Relaxed structures from a DFT study of the reaction Cu(iPr-amd)* → Cu* + iPr-amd* on Al-terminated θ-CuAl2(001) precovered with 1.1 iPr-amd per nm²

They can include metastable forms and reference structures, such as a clean host or a free molecule. Learned potentials proposed many of the starting structures, and made any amorphous part.

A slab (Al80C16Cu30H34N4), relaxed in rev-vdW-DF2 with the first 60 atoms held:
164
Lattice="13.5152 0 0 0 13.5152 0 0 0 25" pbc="T T F"
Al 2.275 0.068 6
Al 5.474 0.428 6
Al 13.447 2.275 6
Al 3.131 2.635 6
Al 7.681 2.771 6
Al 10.88 3.131 6
Al 5.338 4.978 6
Al 8.537 5.338 6
Al 13.087 5.474 6
Al 2.771 5.834 6
Al 10.744 7.681 6
Al 0.428 8.041 6
Al 4.978 8.177 6
Al 8.177 8.537 6
Al 2.635 10.384 6
Al 5.834 10.744 6
Al 10.384 10.88 6
Al 0.068 11.24 6
Al 8.041 13.087 6
Al 11.24 13.447 6
Cu 0 0 7.218
Cu 9.461 1.352 7.218
Cu 5.406 2.703 7.218
Cu 1.352 4.055 7.218
Cu 10.812 5.406 7.218
Cu 6.758 6.758 7.218
Cu 2.703 8.109 7.218
Cu 12.164 9.461 7.218
Cu 8.109 10.812 7.218
Cu 4.055 12.164 7.218
Al 3.987 0.924 8.435
Al 7.186 1.284 8.435
Al 11.736 1.419 8.435
Al 1.419 1.779 8.435
Al 9.393 3.627 8.435
Al 12.591 3.987 8.435
Al 3.627 4.122 8.435
Al 6.826 4.482 8.435
Al 1.284 6.33 8.435
Al 4.482 6.69 8.435
Al 9.033 6.826 8.435
Al 12.232 7.186 8.435
Al 6.69 9.033 8.435
Al 9.889 9.393 8.435
Al 0.924 9.529 8.435
Al 4.122 9.889 8.435
Al 12.096 11.736 8.435
Al 1.779 12.096 8.435
Al 6.33 12.232 8.435
Al 9.529 12.591 8.435
Cu 0 0 9.653
Cu 9.461 1.352 9.653
Cu 5.406 2.703 9.653
Cu 1.352 4.055 9.653
Cu 10.812 5.406 9.653
Cu 6.758 6.758 9.653
Cu 2.703 8.109 9.653
Cu 12.164 9.461 9.653
Cu 8.109 10.812 9.653
Cu 4.055 12.164 9.653
Al 2.276 0.095 10.787
Al 5.5 0.436 10.776
Al 13.401 2.273 10.763
Al 7.667 2.795 10.755
Al 10.86 3.109 10.823
Al 8.517 5.312 10.775
Al 2.819 5.799 10.794
Al 10.734 7.684 10.794
Al 0.411 7.981 10.794
Al 4.99 8.164 10.813
Al 8.197 8.543 10.798
Al 2.6 10.388 10.804
Al 5.826 10.704 10.801
Al 10.385 10.933 10.755
Al 0.062 11.242 10.824
Al 8.049 13.099 10.829
Al 11.211 13.471 10.846
Al 3.13 2.653 10.855
Al 5.359 4.97 10.854
Al 13.072 5.418 10.889
Cu 9.432 1.355 12.127
Cu 5.372 2.744 12.126
Cu 2.696 8.105 12.108
Cu 12.173 9.439 12.109
Cu 8.102 10.859 12.137
Cu 4.026 12.139 12.109
Cu 13.418 0 12.156
Cu 1.36 4.021 12.178
Cu 10.793 5.341 12.161
Cu 6.782 6.695 12.157
Al 1.467 1.686 13.001
Al 12.465 3.58 13.037
Al 9.039 3.71 12.971
Al 4.437 6.602 13.006
Al 9.096 6.955 12.987
Al 11.874 11.73 12.98
Al 6.305 12.379 12.966
Al 3.974 0.896 13.068
Al 7.148 1.353 13.078
Al 1.254 6.33 13.069
Al 12.265 7.146 13.082
Al 6.68 9.013 13.074
Al 9.897 9.448 13.082
Al 0.94 9.564 13.072
Al 4.19 9.849 13.061
Al 1.736 12.076 13.077
Al 3.626 4.061 13.341
Al 9.355 12.662 13.357
Al 11.471 1.075 13.506
Al 6.488 4.501 13.541
H 1.801 3.466 15.03
H 7.54 11.754 15.037
H 8.691 5.654 15.166
N 3.781 3.881 15.283
N 9.216 12.883 15.296
N 11.172 0.644 15.402
H 13.075 1.395 15.388
N 6.057 4.454 15.482
H 8.536 3.162 15.756
H 7.431 6.781 15.756
C 2.465 3.58 15.906
C 8.098 12.122 15.92
C 10.132 0.036 16.009
C 4.87 4.106 16.028
C 8.042 5.907 16.022
H 9.237 10.271 15.981
H 1.937 5.68 16.067
H 13.358 12.648 16.064
H 6.825 0.351 16.157
C 12.373 1.058 16.179
H 1.633 1.589 16.218
C 7.173 4.722 16.438
H 3.359 1.673 16.534
H 11.736 3.109 16.451
C 2.416 2.225 16.65
C 8.545 10.835 16.626
C 8.023 3.47 16.683
C 1.862 4.764 16.674
C 7.068 12.942 16.705
H 7.663 10.2 16.808
H 6.14 12.354 16.787
C 13.076 13.377 16.84
H 0.793 4.577 16.856
H 8.706 6.184 16.856
H 7.406 2.622 17.018
C 12.185 2.304 17.055
H 0.479 0.189 17.348
H 13.168 2.651 17.405
H 8.79 3.673 17.449
H 6.735 5.025 17.396
C 9.947 0.168 17.506
C 4.774 3.985 17.539
H 2.342 4.953 17.644
H 9.041 11.001 17.593
H 12.46 12.851 17.58
H 9.323 1.054 17.699
H 2.203 2.334 17.726
H 7.386 13.205 17.723
H 11.557 2.148 17.94
H 5.597 3.381 17.942
H 3.845 3.519 17.852
H 9.442 12.817 17.934
H 10.886 0.306 18.038
H 4.825 4.978 18.011
